Within PET-OMAD-S (machine-learned potential), intermetallic Pd2InBi in #31 (remark: without LO-TO splitting) is found to have a highest-frequency Γ mode without LO–TO splitting of 178 cm⁻¹.
Within DFT (PBE), the lithium gold germanide Li2AuGe in #216 (under 1.5 GPa) is found to have a DOS within ~0.2 eV of EF of 0.259 states/eV per atom, an average electron speed at the Fermi level of 9.726 10⁵ m/s, an isotropically averaged Drude plasma energy of 6.681 eV and a product of resistivity and electron mean free path, averaged over directions of 11.10 10⁻¹⁶ Ω m².